At the r2SCAN+rVV10 level, Mg7Zr3As4Se6 [P3m1] (spin-unpolarized) shows a density of 4.96 g/cm³, a cohesive energy of 4.30 eV/atom and a states at Fermi level of 0.163 per eV per atom.
According to r2SCAN meta-GGA, Co5Ni [P4/mmm] has a volume of 11 Å³/atom.
According to G₀W₀@r2SCAN, before the exciton, Y2MgGeO6 [P2_1/c] has a calculated band gap by G0W0, before the exciton of 7.47 eV.
According to GW (G₀W₀@r2SCAN), K3Mg2F7 [I4/mmm] has a calculated band gap of 11.5 eV.
According to r2SCAN meta-GGA, CdSnBi [R-3m] has a net moment of 0.0 μB/atom.
According to r2SCAN meta-GGA, TiFeH3 [P4mm] has a largest atomic moment of 1.91 μB, a magnetisation of 0.00 T and a size of the spin polarisation at Fermi level of 0.0 %.
At the r2SCAN meta-GGA level, MnFe2N3 [I-4m2] shows a density of 5.32 g/cm³, an energy above competing phases of 37 meV/atom, a cohesive energy of 4.75 eV/atom and a states at Fermi level of 0.22 per eV per atom.
According to r2SCAN meta-GGA, Li2MgC [P6_3/mmc] has a net moment of 0.0 μB/atom.
According to r2SCAN meta-GGA, V2Ni21B6 [Fm-3m] has a calculated band gap of 0.0 eV.
At the DD-r2SCANH level, LiScSi2O6 [C2/c] shows a calculated band gap of 9.2 eV.
At the HSE06 hybrid DFT level, NaSnBi [P63mc] shows a volume of 34 Å³/atom.
According to HSEsol, ZnSeS [P213] has an energy of formation of -0.5 eV/atom.
According to r2SCAN meta-GGA, Zr3Be5Zn [R32] has an energy of formation of -0.2 eV/atom.
According to r2SCAN+U, MnRuO4 [Cmmm] has an energy of formation of -1.6 eV/atom.
At the r2SCAN+rVV10 level, BaSnB2Se6 [R-3] shows an energy of formation of -0.6 eV/atom.
At the r2SCAN meta-GGA level, HfCrB4 [Cmmm] shows a calculated band gap of 0.0 eV.
According to r2SCAN meta-GGA, Rb2Sr2Ir2O9 [P3] has a density of 5.99 g/cm³, an energy above competing phases of 31 meV/atom and a cohesive energy of 4.65 eV/atom.
According to r2SCAN meta-GGA, Rb2Mo7O22 [P1] has a calculated least direct gap of 2.35 eV.
At the DFT (PBE) level, Ta3Nb2VSi2 [C2] shows a density of 10.47 g/cm³, a cohesive energy of 6.99 eV/atom and a states at Fermi level of 0.82 per eV per atom.
According to r2SCAN+rVV10, BaSnS3 [Pnma] has a density of 4.79 g/cm³, an energy above competing phases of -18 meV/atom and a cohesive energy of 4.36 eV/atom. As measured, BaSnS3 (monoclinic) has a density of 4.14 g/cm³ (experimental).
At the r2SCAN+U level, RuVF8 [P-1] shows a largest atomic moment of 1.05 μB, a magnetisation of 0.00 T and a lead of parallel spins over the best other order of -5 meV per magnetic atom.
According to r2SCAN+rVV10, LiTlPo [P63mc] has a bulk modulus of 27 GPa.
At the r2SCAN meta-GGA level, GdTi2Ni3Sn3 [P3m1] shows a bulk modulus of 110 GPa.
According to DFT (PBE), Cr2F5 [Fmmm] has a density of 2.88 g/cm³, an energy above competing phases of 48 meV/atom and a cohesive energy of 4.48 eV/atom.
At the DFT (PBE) level, Y2H3 [R-3m] shows an energy of formation of -0.6 eV/atom.
At the r2SCAN meta-GGA level, ThAsSe [P4/nmm] shows an energy of formation of -1.6 eV/atom.
At the r2SCAN+rVV10 level, RbTlBr3 [P-1] shows an energy of formation of -1.2 eV/atom.
According to HSE06 hybrid DFT, Li2TeBr6 [P-31m] has a calculated band gap of 2.9 eV.
According to r2SCAN+U, cobalt tetrafluoride (CoF4) [Cmce] has a density of 3.67 g/cm³.
At the r2SCAN meta-GGA level, LuBiO3 [Pnma] shows an energy of formation of -2.5 eV/atom.
According to r2SCAN meta-GGA, Lu2CTe [P6_3/mmc] has a shear modulus of 70 GPa and a Young's modulus of 170 GPa.
At the r2SCAN, harmonic level, Na3Tm5Ag2Te10 [P-3m1] (element: Ag) shows a lowest optical phonon at Γ (negative if imaginary) by r2SCAN of 14 cm⁻¹, a highest phonon at Γ without the LO shift by r2SCAN of 187 cm⁻¹, a lowest phonon among the waves that double the cell (negative if imaginary) by r2SCAN of 7 cm⁻¹, a most imaginary phonon (negative, or 0 if there is none) by r2SCAN of 0 cm⁻¹, a top of the phonon spectrum by r2SCAN of 188 cm⁻¹ and a mean phonon frequency by r2SCAN of 96 cm⁻¹.